Computed values

Crystal  Symmetry  Functional  Excess enthalpy over a mechanical mixture of Cm TaNb$_3$P$_4$ and Cm TaNb$_3$N$_4$ [meV/atom]
ordered Ta$_{0.5}$Nb$_{1.5}$PN  Cm  HSE06  279.8